DFT results

- Ga₂Ca₃P₄ in No. 15: hybrid DFT (HSE06) computed band gap Eg 1.67 eV
- CaFe6Ga6 in Immm: DFT (r2SCAN) computed band gap Eg 0.00 eV
- Nb₅Ti₂ in No. 12: DFT (r2SCAN) computed band gap Eg 0.00 eV
- Mg₂CaP₂ in No. 164: DD-RSH-CAM computed band gap Eg 2.34 eV